| Compound | Symmetry | System | Functional | Average distance from Sn to its 6 nearest neighbors [angstrom] |
|---|---|---|---|---|
| SnPtSSe3 | Cm, No. 8 | - | r2SCAN+D3(BJ) | 2.656 |
| Mg2SnGeO6 | Amm2, No. 38 | (2,2) superlattice | r2SCAN | 2.063 |